Simulation summary

LuLaRu6Si4 (space group P6/mmm), at a pressure of 3 GPa
functional: GGA-PBEsol
electronic density of states near the Fermi level (within about 0.4 eV): 0.805 states/eV per atom